Calculations on BiCuSe2 in Pnma with r²SCAN+rVV10 (remark: the crystal is unstable) yield a ΔE for loss of solid elemental Se of 0.25 eV per Se atom.
With r2SCAN meta-GGA, we obtain for LaCuSe2 in P21/c a ΔE for loss of solid elemental Se of 0.62 eV per Se atom and a relative mass loss Δm/m0 for the first Se removal step of 11.0 %.
With r²SCAN+rVV10, we obtain for BiAl4Se5 in Pmm2 (remark: the crystal is unstable) a ΔE for loss of solid elemental Se of 1.62 eV per Se atom.
With r²SCAN+rVV10, we obtain for LaScOSe2 in P21/m (species: Se) a ΔE for loss of solid elemental Se of 2.71 eV per Se atom and a relative mass loss Δm/m0 for the first Se removal step of 11.0 %.
With r²SCAN+rVV10, we obtain for ScInSe2 in R-3m (remark: the crystal is unstable) a ΔE for loss of solid elemental Se of 1.02 eV per Se atom.